Computed values

| compound | case | method | remark | 1σ spread of the O 1s core-level binding-energy shift over 24 sites [eV] |
|---|---|---|---|---|
| amorphous oxide with a metal composition of In:Ga:Zn = 2:1:1 | O atom (of those within 4 Å) whose 1s level changes most at an O vacancy holding one H (charge +1) | r2SCAN ΔSCF | not checked against measurements; a learned potential made the glass; some sites include a lasting rearrangement of the glass | 0.37 |